formula  system  functional  c-axis spontaneous polarization, half the polarization change on switching [μC/cm²]  mean distance moved by the anions relative to the cations [angstrom]  effective charge per anion over the polarization reversal path [e]
Mg-doped wurtzite BeO with Mg on 16.7% of cation sites  stress-free, one quasi-random Be40Mg8O48 cell, uniform polarization reversal through the layered hexagonal structure  r2SCAN+rVV10  111.6  1.054  -1.99